Simulation summary

At the BEEF-vdW level, ScNb2Si in P4/mmm (remark: doubtful) shows a mean Fermi velocity ⟨vF⟩ of 2.877 10⁵ m/s.